crystal & system & theory & remark & number of free carriers per dopant in the host's bands \\
\hline
anatase TiO$_{2}$ (I41/amd) with a 6.25% Zr fraction on the Ti sublattice (1.8×10²¹ cm⁻³) & periodic array of neutral dopants, at the undoped r2SCAN lattice, no spin-orbit coupling & TASK on r2SCAN geometries & not checked against measurements & 0.00 \\